Computed values

monolayer CdCl2 on monolayer GaSe in antiparallel AbbA CbA stacking, stacking written from the bottom layer up, anion sites capitalized, lattice mismatch fully accommodated by strain
functional: optB86b-vdW
remark: not checked against measurements
electrostatic potential step (vacuum above minus below): 55.3 mV
interlayer shear mode of rigid layers: 15.1 cm-1
interlayer breathing mode of rigid layers: 28.1 cm-1

a bilayer of SnSSe (S-Sn-Se from the bottom) on SnSe2 in AbC CbA stacking, sites lettered from the bottom, anions in capitals, strained to a common lattice
functional: HSE06-D3(BJ) on r2SCAN+rVV10 geometries
remark: not checked against measurements
electrostatic potential step (vacuum above minus below): 339.6 mV

HfSSe on SnS2 with the S plane at the interface (S-Hf-Se upward), AbC BcA stacking, stacking written from the bottom layer up, anion sites capitalized, lattice mismatch fully accommodated by strain
functional: optB86b-vdW
remark: not checked against measurements
electrostatic potential step (vacuum above minus below): 74.0 mV
interlayer shear mode of rigid layers: 12.9 cm-1
interlayer breathing mode of rigid layers: 30.6 cm-1

monolayer PtSSe on monolayer HfS2, Se-Pt-S from the bottom, in AbC CbA stacking, stacking written from the bottom layer up, anion sites capitalized, lattice mismatch fully accommodated by strain
functional: rev-vdW-DF2
remark: not checked against measurements
electrostatic potential step (vacuum above minus below): -544.9 mV

a parallel bilayer of GaSe in AbbA BccB stacking, at -4% biaxial strain, sites lettered from the bottom, anions in capitals
functional: HSE06-D3(BJ) on r2SCAN+rVV10 geometries
remark: not checked against measurements
electrostatic potential step (vacuum above minus below): -14.2 mV

AbC CaB-stacked SnSSe on ZrSe2, with SnSSe ordered S-Sn-Se from the bottom, stacking written from the bottom layer up, anion sites capitalized, lattice mismatch fully accommodated by strain
functional: rev-vdW-DF2
remark: not checked against measurements; rough, as the gap is nearly or fully closed
electrostatic potential step (vacuum above minus below): 360.5 mV

AbC AbC-stacked parallel CdCl2-on-HfSe2 heterobilayer, stacking written from the bottom layer up, anion sites capitalized, lattice mismatch fully accommodated by strain
functional: HSE06-D3(BJ) on r2SCAN+rVV10 geometries
remark: not checked against measurements
electrostatic potential step (vacuum above minus below): 53.3 mV

2L In2S3 (α-In2Se3 type, fourfold sides outward, AbBcA BaCcB), anion sites in capitals, lowest plane first, at a biaxial strain of -2%
functional: HSE06-D3(BJ) on r2SCAN+rVV10 geometries
remark: not checked against measurements; a layer's own planes slip at some shifts, so it may keep its form only by symmetry
electrostatic potential step (vacuum above minus below): -3.4 mV

bilayer of H-MoSeTe (Se-Mo-Te from the bottom) in AbA AbA stacking, anion positions in capital letters, lowest atomic plane first
functional: HSE06-D3(BJ) on r2SCAN+rVV10 geometries
remark: not checked against measurements
electrostatic potential step (vacuum above minus below): 1544.8 mV

parallel CdI2-type ZnBr2-on-HfSe2 bilayer in AbC AbC registry, stacking written from the bottom layer up, anion sites capitalized, lattice mismatch fully accommodated by strain
functional: rev-vdW-DF2
remark: not checked against measurements
electrostatic potential step (vacuum above minus below): 96.7 mV
interlayer shear mode of rigid layers: 14.5 cm-1
interlayer breathing mode of rigid layers: 28.3 cm-1

BP/MoSSe bilayer with BP on top and MoSSe ordered Se-Mo-S from the bottom, in AbA Ca stacking, stacking written from the bottom layer up, anion sites capitalized, lattice mismatch fully accommodated by strain
functional: rev-vdW-DF2
remark: not checked against measurements
electrostatic potential step (vacuum above minus below): -508.8 mV
interlayer breathing mode of rigid layers: 52.9 cm-1

HfSSe (S-Hf-Se from the bottom) on GaSe bilayer with the GaSe layer on AbbA and the HfSSe layer on BaC sites, stacking written from the bottom layer up, anion sites capitalized, lattice mismatch fully accommodated by strain
functional: optB86b-vdW
remark: not checked against measurements
electrostatic potential step (vacuum above minus below): -64.8 mV
interlayer shear mode of rigid layers: 11.2 cm-1
interlayer breathing mode of rigid layers: 26.7 cm-1

an antiparallel bilayer of CdI2-type ZnCl2 on GaS in AbbA BaC stacking, sites lettered from the bottom, anions in capitals, strained to a common lattice
functional: HSE06-D3(BJ) on r2SCAN+rVV10 geometries
remark: not checked against measurements
electrostatic potential step (vacuum above minus below): 68.1 mV

monolayer ZrSSe on monolayer PtSe2, Se-Zr-S from the bottom, in AbC CbA stacking, stacking written from the bottom layer up, anion sites capitalized, lattice mismatch fully accommodated by strain
functional: rev-vdW-DF2
remark: not checked against measurements
electrostatic potential step (vacuum above minus below): -144.6 mV

bilayer of GaSe-type Ga2SSe (S-Ga-Ga-Se from the bottom) on ZrS2 in AbC BaaB stacking, stacking written from the bottom layer up, anion sites capitalized, lattice mismatch fully accommodated by strain
functional: HSE06-D3(BJ) on r2SCAN+rVV10 geometries
remark: not checked against measurements
electrostatic potential step (vacuum above minus below): 186.3 mV

a bilayer of WSSe (Se-W-S from the bottom) on WSSe (S-W-Se from the bottom) in AbA BcB stacking, at -4% biaxial strain, sites lettered from the bottom, anions in capitals
functional: HSE06-D3(BJ) on r2SCAN+rVV10 geometries
remark: not checked against measurements
electrostatic potential step (vacuum above minus below): -20.3 mV

bilayer of SnSSe (Se-Sn-S from the bottom) on GaSe midway between AbbA BcA and AbbA CaB stacking, stacking written from the bottom layer up, anion sites capitalized, lattice mismatch fully accommodated by strain
functional: optB86b-vdW
remark: not checked against measurements
electrostatic potential step (vacuum above minus below): -395.2 mV

a bilayer of PtSSe (Se-Pt-S from the bottom) on PtSe2 in AbC BaC stacking, sites lettered from the bottom, anions in capitals, strained to a common lattice
functional: HSE06-D3(BJ) on r2SCAN+rVV10 geometries
remark: not checked against measurements
electrostatic potential step (vacuum above minus below): -830.1 mV

bilayer of GaSe-type Ga2SSe (S-Ga-Ga-Se from the bottom) on GaS in AbbA BccB stacking, stacking written from the bottom layer up, anion sites capitalized, lattice mismatch fully accommodated by strain
functional: HSE06-D3(BJ) on r2SCAN+rVV10 geometries
remark: not checked against measurements
electrostatic potential step (vacuum above minus below): 208.8 mV

AbC AbC-stacked parallel CdCl2-on-ZrSe2 heterobilayer, stacking written from the bottom layer up, anion sites capitalized, lattice mismatch fully accommodated by strain
functional: optB86b-vdW
remark: not checked against measurements
electrostatic potential step (vacuum above minus below): 66.0 mV
interlayer shear mode of rigid layers: 16.4 cm-1
interlayer breathing mode of rigid layers: 31.4 cm-1

AbC CaB-stacked PtSSe on ZrS2, with PtSSe ordered S-Pt-Se from the bottom, stacking written from the bottom layer up, anion sites capitalized, lattice mismatch fully accommodated by strain
functional: rev-vdW-DF2
remark: not checked against measurements
electrostatic potential step (vacuum above minus below): 827.8 mV

bilayer of PtSSe (Se-Pt-S from the bottom) on H-MoTe2 in AbA AbC stacking, stacking written from the bottom layer up, anion sites capitalized, lattice mismatch fully accommodated by strain
functional: rev-vdW-DF2
remark: not checked against measurements
electrostatic potential step (vacuum above minus below): -792.9 mV